First-principles data

Crystal & Space group & Case & Functional & Remark & Result \\
\hline
Li$_{2}$RbP & R$\bar{3}$m, rhombohedral & - & HSE06 & - & calculated smallest direct gap 1.267 eV; hole mass (harmonic mean over directions) 0.462 m_e \\
In2GaAlSb2P2 & P1 & - & r²SCAN+SOC & - & hole mass (harmonic mean over directions) 0.142 m_e; energy of mixing from In2GaAlP4 and In2GaAlSb4 in the I-4 structure 31.19 meV/atom \\
TaPt$_2$Ag & P4/mmm & at the lattice parameters of HfPt$_2$Ag & LDA & - & density of states within about 0.2 eV of the Fermi level 0.667 states/eV per atom; mean Fermi velocity 3.968 10⁵ m/s \\
Ta$_{10}$PdPt & C2/m & - & PET-OMAD-S (machine-learned potential) & - & formation energy -0.16 eV per atom \\
Mg3BN3 & P4/mmm & +2% uniaxial strain along [001], other dimensions held & HSE06 & - & calculated band gap 1.43 eV \\
KBe$_2$BO$_3$F$_2$ & R32 & -2.25% (10-10) biaxial strain, out-of-plane dimension fixed & r2SCAN & - & static dielectric constant 4.9 \\
SrLaAg$_2$Ga$_2$ & P-3m1 & +2.4% strain along the [11-20] axis, no transverse cell relaxation & PBEsol & doubtful: it relaxed to a cell whose proportions differ from the given one's by over 8%; without LO-TO splitting & highest zone-center phonon frequency 158 cm⁻¹ \\
La$_4$NiIn$_3$ & Pmm2 & - & PET-OMat-S (machine-learned potential) & - & volume 30.5 Å³ per atom \\